Calculated properties

Q: What does r²SCAN give for Nb migration by the vacancy mechanism in monoclinic HfO2 in P21/c (path: the lowest for long-range travel along one line, on Hf's site, paired with a vacancy of Hf, charge -3) (remark: a rival form or path lies close; not checked against measurements)?
A: The activation volume for migration (positive when the barrier increases with pressure) is 5.5 Å3, the strain derivative of the migration barrier for biaxial strain in the (001) plane (tensile positive) is -3 meV/% and the strain coefficient of the migration energy under uniaxial tension along [100] is -77 meV/%.

Task: estimate the GGA-PBEsol result for diffusion of ruthenium-site molybdenum via ruthenium vacancies in Ru (ruthenium) (path: the lowest for long-range travel) (remark: a rival form or path lies close; this method missed its lab check).
Answer: activation volume for migration (positive when the barrier increases with pressure) 2.8 Å3, strain derivative of the migration barrier for biaxial strain in the (001) plane (tensile positive) -72 meV/%, minimum strain derivative of the migration barrier over orientations, uniaxial stress along [100] (tensile strain positive) -62 meV/% and maximum strain derivative of the migration barrier over orientations, uniaxial stress along [100] (tensile strain positive) 34 meV/%